First-principles data

| Compound | System | Functional | Remark | Result |
|---|---|---|---|---|
| Cu(111) slab, initially bare, with I surface coverage of 6.1 atoms per square nanometre | reaction I(g) → I(surface), 0.66 nm² surface cell | r2SCAN+rVV10 | this method missed its lab check | coverage-averaged reaction energy, 0 → this coverage -3.11 eV |
| 4H-SiC | nitrogen interstitial defect, 4H phase, q = +1, C lattice site with 4 C–Si distances of 1.88–1.90 Å | DFT (r2SCAN) | such values missed their lab check; the frozen core may make Si's shifts 10 to 20% too large | ΔE$_{B}$(Si 2p) w.r.t. perfect bulk (initial-state approx., 1 atom, 1.7 Å from defect center) 0.66 eV; ΔE$_{B}$(Si 2p) w.r.t. perfect bulk (initial-state approx., 1 atom, 1.8 Å from defect center) 0.86 eV; Si 2p binding-energy shift from the defect-free crystal in the initial-state approximation (average of 2 atoms 2.6 Å from the defect center) 0.29 eV; Si 2p binding-energy shift from the defect-free crystal in the initial-state approximation (average of 2 atoms 3.0 Å from the defect center) 0.34 eV |
| perovskite SrTiO3 with 1 Zr for Ti in 4 formula units | (110) film at +2% biaxial strain, space group P1, pseudocubic axes a ≤ b | DFT (PBEsol) | not checked against measurements; for one orientation of the dopants; the cell is polar, so this may be a frozen ferroelectric's response; omits the quantum motion that keeps real SrTiO3 non-polar; includes local shifts around the defects | formal-charge ionic polarization 18.2 μC/cm2 |
| amorphous InGaZnO$_{4}$ generated with a cooling rate of 3 K/ps | O atom (neighbours Ga at 1.77 Å (which has 4 O), Zn at 1.94 Å (4 O), In at 2.15 Å (5 O); 1.8 Å from the defect) at an O vacancy (charge +2; the missing O was bonded to 1 In, 1 Ga and 1 Zn; nearest metals Ga at 2.2 Å, In at 2.3 Å, Zn at 2.3 Å, Zn at 2.7 Å and Zn at 3.2 Å) | LAK ΔSCF on r2SCAN geometries | not checked against measurements; a learned potential made the glass; without the cell's charged background, about 0.2 eV higher per unit of positive charge | XPS chemical shift ΔE$_{b}$ of the O 1s level relative to its mean in the defect-free film 0.43 eV |
| bare Ru(0001) surface | reaction C2H3O2* + NH3 → AcOH + NH2* at a full inhibitor layer of acetic acid (bound by AcOH → C2H3O2* + ½ H2; 7.6 per nm²), 1.57 nm² supercell | rev-vdW-DF2//r2SCAN+rVV10 | r2SCAN+rVV10 missed its lab check on layers' densities and losses | saddle-point energy relative to the isolated reactants 1.00 eV; ΔE$_{r}$ for forming the adsorbed products from the non-interacting reactants 0.86 eV; ΔE$_{rxn}$ (separated reactants → separated products) 1.10 eV; desorption energy E$_{des}$ of the gas-phase product 0.25 eV |
| SiCl$_{4}$ adsorbed on aminated monoclinic HfO$_{2}$(001), with 3.8 bridging NH$_{2}$ and 3.8 bridging OH per nm² | molecular adsorption, coverage 0.95 nm⁻² | r2SCAN+rVV10 | the surface is metastable, as it has a lower form | Bader charge on the adsorbate (net, positive for electron loss) 0.05 e; vacuum energy level shift on adsorption 0.96 eV |
| otherwise H-passivated Si(001)-2×1 surface | reaction Ge2H6(g) → Ge2H5* + H* (dissociative adsorption) at the two atoms of one dimer (bare Si and bare Si), 2.36 nm² surface cell | transition-state theory on r2SCAN+rVV10 | this method missed its lab check on barriers | decadic logarithm of the rate per available site in 1/s, from the gas phase over the barrier, at 1 Torr and 400 °C 2.9; decadic logarithm of the rate per available site in 1/s, from the gas phase over the barrier, at 1 Torr and 600 °C 2.6; decadic logarithm of the rate per available site in 1/s, from the gas phase over the barrier, at 1 Torr and 800 °C 2.4; decadic logarithm of the rate per available site in 1/s, from the gas phase over the barrier, at 1 Torr and 1000 °C 2.4; log10(k/s⁻¹) from the adsorbed state at 400 °C 10.7; log10(k/s⁻¹) from the adsorbed state at 600 °C 11.1 |
| gas-phase dissociative electron attachment e⁻ + Ir(C4H6) → Ir⁻ + 1,3-C4H6 | ligand: butadiene | ωB97M-V//ωB97X-D3(BJ) | not checked against measurements | thermochemical onset at 0 K 0.61 eV |
| gaseous MoCl2(NCMe)2⁻ | quartet, anion of: bis(acetonitrile)dichloromolybdenum | B2GP-PLYP-D3(BJ)//ωB97X-D3(BJ) | a ground state's spin is unsure; the ion is at best metastable | ΔE(quartet → sextet) excluding zero-point energy 0.41 eV |
| surface reaction SiHOC(CH$_{3}$)(CHC(CH$_{3}$)(O))(ads) → SiOC(CH$_{3}$)(CHC(CH$_{3}$)(O))(ads) + H(ads) on MnP-type RhSi(011) with Si termination (lattice parameters b < a < c) | - | rev-vdW-DF2 | not checked against measurements | reaction energy at infinite separation of the adsorbed species 0.57 eV |
| Si(001) with an overlayer of SiO$_{2}$ (model 2) | Si atom (bonded to 3 Si at 2.28 to 2.35 Å; 0.0 Å from the defect's centre; 1.2 Å into the Si from the interface) at a Si dangling bond (backed by three Si, a centre of the Pb family) (charge -1; 1.2 Å into the Si from the interface) in a stack | PBEsol ΔSCF on HSE06 geometries | atoms' shifts narrowly missed their lab check; one small model of the interface; the frozen core made Si's shifts 12% too large in test molecules | Si 2p BE shift vs. the same atom without the defect -1.27 eV; initial-state part of the defect-induced Si 2p BE shift (same atom, with vs. without the defect) -0.93 eV; screening part of the defect-induced Si 2p core-level shift (same atom, with vs. without the defect) -0.34 eV |
| gaseous GaMeCl2 | name: dichloro(methyl)gallium | B2GP-PLYP-D3(BJ)//ωB97X-D3(BJ) | not checked against measurements | IP_ad 10.27 eV; EA_adiab 1.10 eV; vertical detachment energy (VDE) of the anion 2.30 eV |